Simulation summary

r²SCAN gives LaNi2AsN [Cmcm] an elastic constant (C11) of 246 GPa, an elastic constant (C12) of 97.3 GPa, an elastic constant (C13) of 121 GPa, an elastic constant (C22) of 251 GPa, an elastic constant (C23) of 74.0 GPa and an elastic constant (C33) of 256 GPa. r2SCAN+rVV10 predicts that Pt2NiTe6 [No. 12] has a resistivity times mean free path along worst axis of 39.5 ×10⁻¹⁶ Ω m². r2SCAN+rVV10 gives Zr3Pb2S8 [No. 12] a bulk over shear modulus of 3.06, a longitudinal sound speed of 4.14 km/s, a transverse sound speed of 1.98 km/s, a mean sound speed of 2.22 km/s, a Debye temperature of 226 K and a minimum lattice thermal conductivity of 0.52 W/(m K). r²SCAN predicts that CoFe3Si4 [No. 146] has a bulk modulus of 224 GPa. r²SCAN predicts that Fe3Rh13 [Amm2] has a net moment of 0.00 μB/atom. r²SCAN predicts that CsRuS2O8 [No. 148] has a nearest neighbours (S–O) of 1.45 Å, a nearest neighbours (Ru–O) of 2.05 Å and a nearest neighbours (Cs–O) of 3.08 Å. r²SCAN predicts that V4Ru4Pt5 [I4/m] has a states at the Fermi level of 0.77 per eV per atom. r²SCAN gives Pt5La3Si [No. 74] an electrons per atom (filled shells, La 5d) of 2.1, a band centre from the Fermi level (filled shells, La 5d) of -2.94 eV, an electrons per atom (filled shells, La 4f) of 0.2, a band centre from the Fermi level (filled shells, La 4f) of -2.43 eV, an electrons per atom (filled shells, Pt 5d) of 9.0 and a band centre from the Fermi level (filled shells, Pt 5d) of -3.24 eV. r²SCAN gives Pd4Ga3 [R-3] an interband ε2 (0.5 eV) of 68, an interband ε2 (0.75 eV) of 62, an interband ε2 (1 eV) of 50, an interband ε2 (1.25 eV) of 38, an interband ε2 (1.5 eV) of 29 and an interband ε2 (2 eV) of 15. r2SCAN+rVV10 predicts that MnBiSe2Br [No. 12] has a distance to the next valence band of its spin of 0.15 eV. r2SCAN+rVV10 gives ReK2I2Cl4 [No. 139] a mean electron mass of 5.90 m_e. r2SCAN shifted to the HSE06 gap predicts that NaLaSe2O8 [No. 2] has a refractive index at long wavelengths of 1.73, an electronic permittivity of 2.98, a refractive index at 589 nm of 1.75, a birefringence at long wavelengths of 0.052, a birefringence at 589 nm of 0.054 and a Abbe number of 52. r²SCAN gives Hf4CoNiAs2 [Pm] an electrons per atom (filled shells, Hf 5d) of 3.1, a band centre from the Fermi level (filled shells, Hf 5d) of -2.41 eV, an electrons per atom (filled shells, Co 3d) of 7.8, a band centre from the Fermi level (filled shells, Co 3d) of -2.07 eV, an electrons per atom (filled shells, Ni 3d) of 8.8 and a band centre from the Fermi level (filled shells, Ni 3d) of -2.45 eV. r²SCAN gives SrCa3C4O12 [No. 155] a field gradient Vzz (Sr) of -3.66 ×10²¹ V/m², a field gradient's asymmetry (Sr) of 0.00, a quadrupole coupling size (Sr) of 27.0 MHz, a highest NQR line (Sr) of 4.50 MHz, a field gradient Vzz (Ca) of -1.46 ×10²¹ V/m² and a field gradient's asymmetry (Ca) of 0.02. r²SCAN predicts that PtRuTi2 [No. 63] has an interband ε2 (0.5 eV) of 29, an interband ε2 (0.75 eV) of 31, an interband ε2 (1 eV) of 36, an interband ε2 (1.25 eV) of 42, an interband ε2 (1.5 eV) of 36 and an interband ε2 (2 eV) of 24. r²SCAN predicts that SnP4O12 [No. 15] has an energy of formation of -2.16 eV/atom. r2SCAN+rVV10 gives BiAgBr4 [No. 10] a band centre from the valence band top (filled shells, Br 4p) of -2.61 eV. r²SCAN predicts that GaCoY [No. 62] has a bulk modulus of 80 GPa. r²SCAN gives Sc5GeSe5 [No. 12] an electrons per atom (filled shells, Sc 3d) of 1.8, a band centre from the Fermi level (filled shells, Sc 3d) of -3.33 eV, an electrons per atom (filled shells, Ge 4s) of 1.4, a band centre from the Fermi level (filled shells, Ge 4s) of -8.85 eV, an electrons per atom (filled shells, Ge 4p) of 3.4 and a band centre from the Fermi level (filled shells, Ge 4p) of -2.21 eV. r²SCAN gives GaSr2Ba [No. 139] a volume of 44.3 Å³/atom. r²SCAN predicts that Rh6TiSc [No. 123] has a reflectance (450 nm) of 57 %, a reflectance (550 nm) of 66 %, a reflectance (633 nm) of 66 % and a reflectance (650 nm) of 67 %. HSE06 gives SrFe2(SeO3)4 [P2/m] a sizes of the largest moments within atomic spheres (Fe) of 4.07 μB. r2SCAN+U+rVV10 predicts that Rb2CuBr2Cl2 [Cmce] has a field gradient Vzz (Rb) of 0.45 ×10²¹ V/m², a field gradient's asymmetry (Rb) of 0.02, a quadrupole coupling size (Rb) of 1.45 MHz, a highest NQR line (Rb) of 0.727 MHz, a field gradient Vzz (Cu) of -11.3 ×10²¹ V/m² and a field gradient's asymmetry (Cu) of 0.02. r²SCAN predicts that full-Heusler TiFe2Ge has a distance to the next valence band of 0.00 eV. r2SCAN with spin–orbit coupling predicts that MgHg2S3 [Cmc21] has a valence spin splitting of 0.00 meV, a valence spin splitting coefficient α of 0.05 eV Å, a conduction spin splitting of 0.00 meV and a conduction spin splitting coefficient α of 0.05 eV Å. r2SCAN+rVV10 predicts that Bi3Ba9N2 [No. 164] has a log moment slope with log volume of -0.31 and a hydrostatic bulk modulus of 28.7 GPa. r²SCAN gives BiCmO3 [C2/m] an energy above hull of 0.0 meV/atom, a cohesive energy of 5.31 eV/atom, a density of 10.67 g/cm³, a net moment of 0.00 μB per formula unit and a formation energy with spin-orbit coupling of -2.291 eV/atom. r²SCAN predicts that Cu4HfSi2 [No. 136] has a reflectance (450 nm) of 46 %, a reflectance (550 nm) of 45 %, a reflectance (633 nm) of 48 % and a reflectance (650 nm) of 48 %. r²SCAN gives ZnPd2Ti2 [No. 127] a mean Bader charge (Ti) of 1.45 e, a mean Bader charge (Pd) of -1.38 e and a mean Bader charge (Zn) of -0.13 e. r2SCAN+rVV10 predicts that In4CdAs4S [No. 160] has a shear modulus of 26.1 GPa, a Young's modulus of 68.3 GPa, a Poisson ratio of 0.31, a density of 5.44 g/cm³, a hydrostatic bulk modulus of 60.0 GPa and a universal anisotropy index of 0.81. r²SCAN predicts that CoAgSe2 [No. 160] has an electron mass (in the ab plane) of 0.35 m_e and an electron mass (along c) of 0.33 m_e. r²SCAN predicts that PaCoAu [Cmcm] has an absorption of a small sphere in water (400 to 700 nm) of 10 μm²/μm³ and an absorption of a small sphere in water (700 to 1350 nm) of 4.5 μm²/μm³.